- baddeleyite-type HfO2, H substitutional on O, threefold O site, charge +1: PBEsol shortest H–Hf interatomic distance 2.10 angstrom, radial force constant of the shortest H–Hf pair 1.6 eV/Å², distance between H and its 2nd closest neighboring Hf atom 2.16 angstrom, radial H–Hf force constant kr (2nd closest neighbouring Hf atom) 0.3 eV/Å², distance between H and its 3rd closest Hf neighbor 2.17 angstrom, spring constant for stretching between hydrogen and the 3rd closest hafnium atom 0.4 eV/Å²